Computed values

When monoclinic Sn2Se2S (Pm, No. 6) is calculated with HSE06 hybrid DFT, the electronic DOS in a window of about ±0.4 eV centered on the Fermi energy is 0.302 states/eV per atom.
We ran rSCAN on trigonal WSi5C6 (P3m1, No. 156) and found that its electronic DOS in a window of about ±0.4 eV centered on the Fermi energy is 0.161 states/eV per atom.
When tetragonal Ca3AuIn2 (P4/mmm, No. 123) is calculated with r2SCAN meta-GGA, the electronic DOS in a window of about ±0.4 eV centered on the Fermi energy is 0.484 states/eV per atom and the maximum phonon frequency at Γ (simulation cell) is 198.2 1/cm.
We ran optB88-vdW on tetragonal Nb4Ni4SiGe3 (I4mm, No. 107) (+0.75% strain applied along the [110] axis) and found that its electronic DOS in a window of about ±0.4 eV centered on the Fermi energy is 0.726 states/eV per atom.
When rhombohedral Pd3Cd (R-3m, No. 166) is calculated with HSE06 hybrid DFT, the electronic DOS in a window of about ±0.4 eV centered on the Fermi energy is 0.615 states/eV per atom and the maximum phonon frequency at Γ (simulation cell) is 196.4 1/cm.
When monoclinic Zr2VN3 (C2/m, No. 12) is calculated with DFT-LDA, the electronic DOS in a window of about ±0.4 eV centered on the Fermi energy is 0.526 states/eV per atom, the spin polarisation near the Fermi level is 23.74 % and the maximum local spin moment is 1.125 Bohr magnetons.
When hexagonal LaRh2In3 (P6/mmm, No. 191) is calculated with HSEsol, the electronic DOS in a window of about ±0.4 eV centered on the Fermi energy is 0.566 states/eV per atom.
We ran HISS on Ba3SrGa4Si4 (P-6m2) (-0.75% uniaxial strain along [0001]) and found that its electronic DOS in a window of about ±0.4 eV centered on the Fermi energy is 0.339 states/eV per atom, its strain energy is 0.438 meV atom⁻¹ and its uniaxial tensile stress (negative in compression) is -0.646 GPa.